potassium zirconium iodide KZr3I6 in P-1, spin polarization neglected by r2SCAN+D3 → formation energy -1.1 eV/atom
sodium uranium fluoride Na2UF6 in P-3 by HSE06 hybrid DFT → band gap by HSE06 3.71 eV
thorium zirconium hydride ThZr2H7 in I41md by r2SCAN meta-GGA → volume 10 Å³/atom
potassium manganese tin telluride K2MnSnTe4 in I-42m by r2SCAN+rVV10 → largest atomic moment 4.43 μB, magnetisation 0.00 T, lead of parallel spins over the best other order -12 meV per magnetic atom
GaI3O9 in P63 by r2SCAN+rVV10 → density 5.49 g/cm³, energy above competing phases 38 meV/atom, cohesive energy 3.19 eV/atom
potassium vanadium nitride KVN2 in I-42d by the RPA on formation and cohesion (on r2SCAN's orbitals) → formation energy by the RPA -0.68 eV per atom
TlAlS2O8 in R-3m by HSE06 hybrid DFT → calculated least direct gap 6.17 eV
BaBi2Te2Se2 in R-3m by rev-vdW-DF2 → density 6.75 g/cm³
cesium calcium scandium iodide Cs2CaScI6 in P-6m2 by r2SCAN meta-GGA → volume 44 Å³/atom
rhombohedral TmOF by r2SCAN meta-GGA (remark: 4f moments left out) → magnetic moment 0.0 μB/atom
LaRu4P12 in Im-3 by r2SCAN meta-GGA → magnetic moment 0.0 μB/atom
BeRbSbF6 in P21 by r2SCAN meta-GGA → volume 17 Å³/atom
CuFeO5P in C2/c by r2SCAN meta-GGA → density 4.35 g/cm³, energy above competing phases 34 meV/atom, cohesive energy 5.03 eV/atom
TiCrAlC in P-6m2 by r2SCAN meta-GGA → density 4.59 g/cm³, cohesive energy 5.30 eV/atom, states at Fermi level 0.278 per eV per atom
LaSr2SbO6 in R-3 by r2SCANh → calculated least direct gap 5.83 eV, calculated band gap with spin-orbit coupling 5.54 eV, density 5.84 g/cm³, energy above competing phases 12 meV/atom [lab value: LaSr2SbO6 (cubic, Fm-3m): density 5.91 g/cm³]
TiVRe2 intermetallic in Fm-3m by r2SCAN meta-GGA → bulk modulus 273 GPa